ωB97M-V/SMD//B3LYP-D4 gives the third transition state in the aqueous cleavage of the Si-H bond of SiH2(NH2)-H (a cluster model of hydrogen-rich nitride or polysilazane) by F⁻ (3 further explicit waters, etchant at 1 mol/L, associative path; at this point: Si-O forms) a WBI of the Si–H bond to the leaving group of 0.85, an IAO net charge q(Si) of the central atom of 1.03 e, a leaving-hydrogen IAO charge of -0.25 e and a forming-bond Si–O Wiberg index of 0.15.

ωB97M-V/SMD//B3LYP-D4 gives the fourth intermediate in the aqueous cleavage of the Si-H bond of SiH(NH2)2-H (a cluster model of hydrogen-rich nitride or polysilazane) by water (3 further explicit waters, in pure water, associative path; at this point: adduct) a WBI of the Si–H bond to the leaving group of 0.76, an IAO net charge q(Si) of the central atom of 1.29 e and a leaving-hydrogen IAO charge of -0.29 e.

ωB97M-V/SMD//B3LYP-D4 predicts that the first intermediate in the aqueous cleavage of the Si-H bond of SiH(NH2)2-H (a cluster model of hydrogen-rich nitride or polysilazane) by HF (3 further explicit waters, etchant at 1 mol/L, associative path; at this point: adduct) has a WBI of the Si–H bond to the leaving group of 0.86, an IAO net charge q(Si) of the central atom of 1.32 e, a leaving-hydrogen IAO charge of -0.23 e and a Wiberg bond index of the newly formed Si–F bond of 0.46.